{"formula": "Ta2Au2Ge", "sg": "P4/m", "xc": "r²SCAN", "density [g/cm³]": 15.85, "energy above competing phases [meV/atom]": 73, "cohesive energy [eV/atom]": 5.50, "states at Fermi level [per eV per atom]": 0.49}
{"formula": "double perovskite Lu2NiMnO6", "xc": "r2SCAN+U", "density [g/cm³]": 8.83, "energy above competing phases [meV/atom]": -13}
{"formula": "Co8Sn", "sg": "R-3", "xc": "r²SCAN", "density [g/cm³]": 9.05, "energy above competing phases [meV/atom]": 100, "cohesive energy [eV/atom]": 4.46, "states at Fermi level [per eV per atom]": 0.90}
{"formula": "ZrSnS4", "sg": "P2/m", "xc": "r2SCAN+rVV10", "density [g/cm³]": 4.05, "energy above competing phases [meV/atom]": 66, "cohesive energy [eV/atom]": 4.72}
{"formula": "BeB2O4", "sg": "P-1", "xc": "r²SCAN", "density [g/cm³]": 3.16, "energy above competing phases [meV/atom]": 20, "cohesive energy [eV/atom]": 6.62}
{"formula": "ZnP", "sg": "Pbca", "case": "spin-unpolarized", "xc": "r2SCAN+rVV10", "density [g/cm³]": 4.71, "cohesive energy [eV/atom]": 2.86}
{"formula": "LiFe3Pd4Al8", "sg": "Pm-3m", "xc": "r²SCAN", "density [g/cm³]": 6.27, "energy above competing phases [meV/atom]": 33, "cohesive energy [eV/atom]": 4.37, "states at Fermi level [per eV per atom]": 0.35}
{"formula": "Bi2Ge2S5", "sg": "P-3m1", "xc": "r2SCAN+rVV10", "density [g/cm³]": 5.75, "energy above competing phases [meV/atom]": 85, "cohesive energy [eV/atom]": 3.48}
{"formula": "PaNi", "sg": "P21/m", "xc": "r²SCAN", "density [g/cm³]": 13.80, "cohesive energy [eV/atom]": 5.85, "states at Fermi level [per eV per atom]": 0.495}
{"formula": "La2MnCd2P4", "sg": "P21/m", "xc": "r²SCAN", "density [g/cm³]": 5.21, "energy above competing phases [meV/atom]": 11, "cohesive energy [eV/atom]": 3.96, "states at Fermi level [per eV per atom]": 0.08}
{"formula": "RuWO4N", "sg": "C2/c", "xc": "r2SCAN+rVV10", "density [g/cm³]": 7.87, "energy above competing phases [meV/atom]": 59, "cohesive energy [eV/atom]": 6.01}
{"formula": "Li8Mn3Si4O15", "sg": "P21", "xc": "r2SCAN+U", "density [g/cm³]": 3.06, "energy above competing phases [meV/atom]": 6}
{"formula": "Mo2CoAs3", "sg": "P63/mmc", "xc": "r2SCAN+rVV10", "density [g/cm³]": 8.69, "energy above competing phases [meV/atom]": 21, "cohesive energy [eV/atom]": 4.64, "states at Fermi level [per eV per atom]": 0.37}
{"formula": "Cr2Pt4Si", "sg": "I4/mmm", "xc": "r²SCAN", "density [g/cm³]": 14.46, "energy above competing phases [meV/atom]": 118, "cohesive energy [eV/atom]": 5.39, "states at Fermi level [per eV per atom]": 0.39}
{"formula": "Sc2WTe5", "sg": "P1", "xc": "r2SCAN+rVV10", "density [g/cm³]": 6.66, "energy above competing phases [meV/atom]": 48, "cohesive energy [eV/atom]": 4.56, "states at Fermi level [per eV per atom]": 0.27}
{"formula": "NiPd6Se4", "sg": "P21212", "xc": "r²SCAN", "density [g/cm³]": 8.90, "energy above competing phases [meV/atom]": 44, "cohesive energy [eV/atom]": 3.83, "states at Fermi level [per eV per atom]": 0.43}